Simulation summary

With r2SCAN, we obtain for TaNi4Zn3 [P4/mmm, #123] a states at Fermi level with spin-orbit coupling of 0.51 per eV per atom and a cohesive energy with spin-orbit coupling of 4.01 eV/atom.